First-principles data

C6H10N2Na2O10S2Zn in P21/c / r²SCAN+rVV10 / bulk modulus: 29 GPa
monoclinic Sr2AlSi2 in #12 / DFT (r2SCAN) / bulk modulus: 46 GPa
cubic CaLa6Te8 in #225 / r²SCAN+rVV10 / bulk modulus: 51 GPa
orthorhombic CaYGe2 in #38 / DFT (r2SCAN) / bulk modulus: 68 GPa
rhombohedral ScAl3Ge3 in #148 / DFT (r2SCAN) / bulk modulus: 69 GPa
monoclinic HoCoB5O10 in #14 / r²SCAN+U / bulk modulus: 165 GPa
trigonal BaLaNi2Sb2 in #164 / r²SCAN+rVV10 / bulk modulus: 72 GPa
orthorhombic Ta2NbSb in #40 / DFT (r2SCAN) / bulk modulus: 193 GPa
tetragonal Ba2SrCaRh in #123 / DFT (r2SCAN) / bulk modulus: 20 GPa
tetragonal Mn2Co2NiIrGa2 in #115 / DFT (r2SCAN) / bulk modulus: 189 GPa
orthorhombic Cd(IO3)2 in #19 / r²SCAN+rVV10 / bulk modulus: 45 GPa
MnInSn2S5 in P21 / r²SCAN+rVV10 / bulk modulus: 26 GPa